Calculated properties

Ir1 La8 Ru3 (Cm) | r²SCAN | volume 35.6 Å³/atom
Ni2 Rh1 Zn1 (Cmmm) | r²SCAN | volume 11.9 Å³/atom